r2SCAN gives Ba3Nb2O7 [I4/mmm] a Bader partial charge averaged over Ba sites of 1.54 e, a Bader partial charge averaged over Nb sites of 2.46 e and a Bader partial charge averaged over O sites of -1.36 e.
r2SCAN+rVV10 predicts that Cs3 Te3 Ti1 [#12] has a Bader partial charge averaged over Cs sites of 0.76 e, a Bader partial charge averaged over Ti sites of 1.35 e and a Bader partial charge averaged over Te sites of -1.21 e.
r2SCAN gives Rh3 Sc2 Ta1 [#65] a Bader partial charge averaged over Sc sites of 1.58 e, a Bader partial charge averaged over Ta sites of 1.30 e and a Bader partial charge averaged over Rh sites of -1.48 e.
r2SCAN+rVV10 predicts that Ca6 Ce1 Te8 [#225] has a Bader partial charge averaged over Ca sites of 1.47 e, a Bader partial charge averaged over Ce sites of 1.71 e and a Bader partial charge averaged over Te sites of -1.32 e.
r2SCAN+rVV10 gives Cs1 Nb1 S4 [#15] a Bader partial charge averaged over Cs sites of 0.84 e, a Bader partial charge averaged over Nb sites of 1.99 e and a Bader partial charge averaged over S sites of -0.71 e.
r2SCAN predicts that Ba8RhAg2Au [P2/m] has a Bader partial charge averaged over Ba sites of 0.88 e, a Bader partial charge averaged over Rh sites of -2.07 e, a Bader partial charge averaged over Ag sites of -1.60 e and a Bader partial charge averaged over Au sites of -1.76 e.
r2SCAN gives BaAgScS3 [Cmcm] a Bader partial charge averaged over Ag sites of 0.25 e, a Bader partial charge averaged over Ba sites of 1.49 e, a Bader partial charge averaged over Sc sites of 1.88 e and a Bader partial charge averaged over S sites of -1.21 e.
r2SCAN predicts that TiCuAuZn [F-43m] has a Bader partial charge averaged over Ti sites of 1.48 e, a Bader partial charge averaged over Cu sites of -0.36 e, a Bader partial charge averaged over Au sites of -1.36 e and a Bader partial charge averaged over Zn sites of 0.24 e.
r2SCAN gives KTl2ReF8 [P2/m] a Bader partial charge averaged over K sites of 0.92 e, a Bader partial charge averaged over Tl sites of 0.86 e, a Bader partial charge averaged over Re sites of 2.91 e and a Bader partial charge averaged over F sites of -0.69 e.
r2SCAN+rVV10 gives Cs1 K2 S4 Sb1 [#121] a Bader partial charge averaged over Cs sites of 0.82 e, a Bader partial charge averaged over K sites of 0.83 e, a Bader partial charge averaged over Sb sites of 1.69 e and a Bader partial charge averaged over S sites of -1.04 e.
r2SCAN+rVV10 predicts that KPdNpSe3 [Cmcm] has a Bader partial charge averaged over K sites of 0.82 e, a Bader partial charge averaged over Pd sites of -0.07 e, a Bader partial charge averaged over Np sites of 1.81 e and a Bader partial charge averaged over Se sites of -0.85 e.
r2SCAN+U+rVV10 gives Br2 Cu1 Fe2 I6 [#2] a Bader partial charge averaged over Cu sites of 0.54 e, a Bader partial charge averaged over Fe sites of 1.20 e, a Bader partial charge averaged over I sites of -0.33 e and a Bader partial charge averaged over Br sites of -0.47 e.
r2SCAN+rVV10 gives C6H10N2O2 [#2] a Bader partial charge averaged over C sites of 0.63 e, a Bader partial charge averaged over H sites of 0.14 e, a Bader partial charge averaged over O sites of -1.27 e and a Bader partial charge averaged over N sites of -1.32 e.
r2SCAN+rVV10 gives Ca1 Cs3 I8 In3 [#166] a Bader partial charge averaged over Cs sites of 0.81 e, a Bader partial charge averaged over Ca sites of 1.53 e, a Bader partial charge averaged over In sites of 0.65 e and a Bader partial charge averaged over I sites of -0.74 e.
r2SCAN predicts that La3 Pt4 Sn4 [#71] has a Bader partial charge averaged over La sites of 1.55 e, a Bader partial charge averaged over Pt sites of -1.48 e and a Bader partial charge averaged over Sn sites of 0.32 e.
r2SCAN predicts that Pd3Si [I-4] has a Bader partial charge averaged over Pd sites of -0.29 e and a Bader partial charge averaged over Si sites of 0.88 e.
r2SCAN gives Ba3 Na1 O6 Rh1 [#167] a Bader partial charge averaged over Na sites of 0.86 e, a Bader partial charge averaged over Ba sites of 1.55 e, a Bader partial charge averaged over Rh sites of 1.72 e and a Bader partial charge averaged over O sites of -1.20 e.
r2SCAN predicts that Cs1 Hg1 [#2] has a Bader partial charge averaged over Cs sites of 0.63 e and a Bader partial charge averaged over Hg sites of -0.63 e.
r2SCAN predicts that Dy4B4O11F2 [C2/c] has a Bader partial charge averaged over Dy sites of 2.29 e, a Bader partial charge averaged over B sites of 2.42 e, a Bader partial charge averaged over O sites of -1.56 e and a Bader partial charge averaged over F sites of -0.84 e.
r2SCAN gives Ca1 F10 Ti2 [#5] a Bader partial charge averaged over Ca sites of 1.73 e, a Bader partial charge averaged over Ti sites of 2.55 e and a Bader partial charge averaged over F sites of -0.68 e.
r2SCAN+rVV10 gives C14H16N6NiO4S2 [#2] a Bader partial charge averaged over Ni sites of 1.34 e, a Bader partial charge averaged over C sites of 0.45 e, a Bader partial charge averaged over O sites of -1.24 e, a Bader partial charge averaged over N sites of -1.34 e, a Bader partial charge averaged over H sites of 0.32 e and a Bader partial charge averaged over S sites of 0.12 e.
r2SCAN gives Co3 Ti1 [#166] a Bader partial charge averaged over Ti sites of 1.38 e and a Bader partial charge averaged over Co sites of -0.46 e.
r2SCAN+rVV10 predicts that C2H5N3NaO4PS [P-1] has a Bader partial charge averaged over Na sites of 0.91 e, a Bader partial charge averaged over C sites of 2.01 e, a Bader partial charge averaged over P sites of 3.31 e, a Bader partial charge averaged over O sites of -1.34 e, a Bader partial charge averaged over N sites of -1.54 e and a Bader partial charge averaged over H sites of 0.57 e.
r2SCAN predicts that Al1 S2 Se3 Y6 [#12] has a Bader partial charge averaged over Y sites of 1.67 e, a Bader partial charge averaged over Al sites of -1.92 e, a Bader partial charge averaged over Se sites of -1.56 e and a Bader partial charge averaged over S sites of -1.72 e.